DFT results

compound	symmetry	case	functional	remark	result	experiment
Si3C	P3m1	neutral C(i) defect, 36-atom simulation cell	DFT-PBEsol	-	D(E) averaged from about 0.4 eV below to about 0.4 eV above EF 0.218 states/eV per atom	-
AgSe	F-43m	(110) surface, film thickness 19.0 Å	PW91	doubtful: it includes the strain energy of another functional's geometry	surface energy per unit area 0.25 J/m^2	-
YScAl4N6	Cm	O(N) defect (site 2 of 4), 1 in every 18 substituted	DFT-PBEsol	doubtful	net spin magnetization integrated over the cell 0.330 Bohr magnetons; maximum site-projected spin moment 0.063 Bohr magnetons	-
Ga5Al2Sb7	Imm2	neutral Li(i) defect, 28-atom simulation cell	DFT-r2SCAN	-	max. displacement of host atoms 0.127 Å	-
Pb3Ge2Si	P3m1	-	PET-OMAD-S (machine-learned potential)	-	mean atomic volume 31.0 Å3/atom	-
MnP2SnS6	C2	ultrathin sheet, thickness 1 layer	r²SCAN+rVV10	-	orientationally averaged effective hole mass (harmonic average) 0.712 m_0; maximum site-projected spin moment 4.379 Bohr magnetons	-
TiOHCl	Pmm2	-	DFT (LDA)	-	D(E) averaged from about 0.4 eV below to about 0.4 eV above EF 0.541 states/eV per atom; electron spin polarization in an energy window around EF -3.27 %; maximum site-projected spin moment 0.488 Bohr magnetons	-
Si5C	Imm2	(100) surface, film thickness 7.1 Å	DFT-PBEsol	-	⟨dNN⟩ 2.005 Å; separation of the film's two opposite outermost atomic planes 5.881 Å; separation of the closest pair of atoms 1.801 Å	-
Na3Ag2F5	Immm	-	vdW-DF	-	formation energy per atom -2.32 eV per atom	-
HgZn3S4	Cm	(010) surface, 9.8 Å film	DFT-PBE	-	calculated minimum vertical band gap 1.752 eV	-
simple cubic Ge	-	(111) surface, film thickness 4.6 Å	WC	-	vacuum work function 3.72 eV	Ge (Fd-3m): work function 4.8 eV (single crystal, (111) face, photoelectric)
PdZrWS6	Cm	-	PBE+D3(BJ)	-	D(E) averaged from about 0.2 eV below to about 0.2 eV above EF 0.184 states/eV per atom	-